When amorphous Sr0.7P0.3O0.88N0.38 on GaN is calculated with dielectric-dependent PBE0 (remark: a learned potential made the glass), the computed band-gap energy of the gate insulator is 4.434 eV.

When Si covered by BaO is calculated with dielectric-dependent PBE0 (remark: a learned potential made the glass; this method failed its lab check), the computed band-gap energy of the gate insulator is 3.696 eV.

We ran dielectric-dependent PBE0 on 4H-SiC covered by Nd2Zr2O7 (remark: a learned potential made the glass; 4f levels left out) and found that its computed band-gap energy of the gate insulator is 5.540 eV.

We ran dielectric-dependent PBE0 on amorphous Ti0.7Al0.3O1.35N0.34 on Si (remark: a learned potential made the glass; this method failed its lab check) and found that its computed band-gap energy of the gate insulator is 3.796 eV.

When InGaP2 covered by Hf0.1Si0.9O2 is calculated with dielectric-dependent PBE0 (remark: a learned potential made the glass; this method failed its lab check), the computed band-gap energy of the gate insulator is 9.132 eV.

When Si3Ge covered by Ta0.8Si0.2O2.06N0.23 is calculated with dielectric-dependent PBE0 (remark: a learned potential made the glass; this method failed its lab check), the computed band-gap energy of the gate insulator is 5.192 eV.

We ran dielectric-dependent PBE0 on GaN covered by Ta0.7Lu0.3O2.2 (remark: a learned potential made the glass) and found that its computed band-gap energy of the gate insulator is 5.658 eV.

We ran dielectric-dependent PBE0 on monolayer WS2 covered by ErTaO4 (remark: a learned potential made the glass; this method failed its lab check; 4f levels left out) and found that its computed band-gap energy of the gate insulator is 5.699 eV.

We ran dielectric-dependent PBE0 on amorphous Zr0.9Al0.1O1.95 on monolayer WSe2 (remark: a learned potential made the glass; this method failed its lab check) and found that its computed band-gap energy of the gate insulator is 5.645 eV.

When amorphous Lu0.6B0.4O1.5 on GaN is calculated with dielectric-dependent PBE0 (remark: a learned potential made the glass), the computed band-gap energy of the gate insulator is 6.790 eV.

We ran dielectric-dependent PBE0 on amorphous Ge2Sc2O7 on Si (remark: a learned potential made the glass; this method failed its lab check) and found that its computed band-gap energy of the gate insulator is 5.991 eV.

When GaN covered by Si0.6Al0.4O0.72N0.72 is calculated with dielectric-dependent PBE0 (remark: a learned potential made the glass), the computed band-gap energy of the gate insulator is 5.836 eV.